DFT results

Calculations on the etch step *Ga + *NH2 + HF(g) → *Ga-F + NH3(g) (HF turning NH2 into NH3; once the site has reacted with 2 HF) on clean (10-10) facet of GaN (0.99 nm² cell) with r²SCAN+rVV10 yield an E_HOMO of the reacted slab (E_vac = 0, any gas product removed) of -7.65 eV, a lowest unoccupied orbital energy ε_LUMO of the slab relative to E_vac (post-step, any volatile product removed) of -5.90 eV and an outward dipole difference per cell, μ_final − μ_initial, between the surfaces after and before the step, with any gaseous product desorbed of -0.60 e Å.